Calculated properties

Compound	Space group	System	Method	Photon energy at which the absorption coefficient reaches 10 μm⁻¹ [eV]	Reflectivity at 589 nm [%]	n(589 nm)	Extinction coefficient k at 589 nm	n(193 nm)	Extinction coefficient k at 193 nm
ZnSc2SnO6	R3	constrained to the ZnIn2SnO6 lattice	DFT (r2SCAN)	4.518	12.91	2.122	0.000	2.299	1.280